DFT results

According to PBEsol, a neutral Ba vacancy in Ba2GaBi5 (I4mm) (32-atom cell) has a mean outward relaxation of the nearest neighbours around the defect of -0.196 Å and a maximum atomic displacement in the host lattice of 0.498 Å.

At the HISS level, a (010) film of Ag5Sn (about 9 Å thick ({110} on the underlying cubic axes), with Cu for the outermost Ag) shows an average DOS within approximately ±0.2 eV of the Fermi level of 0.174 states/eV per atom.

According to r²SCAN, Y$_{5}$RuIn$_{4}$ (P4/mmm) has an average DOS within approximately ±0.4 eV of the Fermi level of 0.523 states/eV per atom.

At the r²SCAN level, Ag6ZrSnSe8 (Amm2) shows a ΔE$_{f}$ of -0.37 eV per atom.

According to r²SCAN, a (0001)-oriented surface of chrome carbide (Cr$_{3}$C$_{2}$) (R$\bar{3}$c) (4.5 Å thick film) (remark: doubtful) has a surface energy σ of 2.83 J/m2.

At the PBEsol level, ZnHgGeTe$_{4}$ (C2) shows a ΔH$_{mix}$ relative to Hg$_{2}$GeTe$_{4}$ (I$\bar{4}$) and Zn$_{2}$GeTe$_{4}$ (I$\bar{4}$) of 13.18 meV per atom.

At the HISS level, BaTlSb(10$\bar{1}$0) (P6$_{3}$mc) (16.7 Å thick film) shows an ionization energy of 3.47 eV.

According to LDA, the (001) surface of Pb2O3 (P21/c) (3.6 Å film) has an electron affinity χ of 4.96 eV.

According to r2SCAN+rVV10, a freestanding sheet of Ca$_{2}$MnI$_{6}$ (R$\bar{3}$) (2-layer-thick film) has a largest on-site spin moment of 4.654 Bohr magnetons.

According to HSE06, ScGaN$_{2}$(010) (C2/m) (6.2 Å thick film) (remark: doubtful: the cells may differ in a second way, such as a distortion that only some of them made, so their differences needn't come from the stated change) has a computed E$_{g}$ (direct) of 1.800 eV.

At the HSE06 level, Ag3Al5 (P3m1) (remark: doubtful: the k-mesh, or the interpolation on it, may be too coarse) shows an average DOS within approximately ±0.4 eV of the Fermi level of 0.293 states/eV per atom.

At the HSE06 level, Al$_{3}$B$_{2}$P$_{4}$As(010) (Cm) (5.3 Å thick film) shows a surface energy σ of 1.02 J/m2.

According to r²SCAN, Zn substituting for Mn in CrMnPd6 (P4/mmm) (1 in 4) has a substitution energy of 0.09 eV.

At the r²SCAN level, neutral $\mathrm{Y_{In}}$ (site 1 of 4) in MgY$_{2}$In$_{9}$ (P4/mmm) (24-atom host supercell) shows an average DOS within approximately ±0.4 eV of the Fermi level of 0.462 states/eV per atom.

At the r²SCAN level, FePdAl$_{2}$ (P4/mmm) shows an a-axis lattice constant of 2.936 Å and a unit-cell parameter c of 5.892 Å.

According to PBEsol, the (11-20) surface of InAl3N2As2 (P3m1) (5.5 Å film) has an electron affinity χ of 4.56 eV.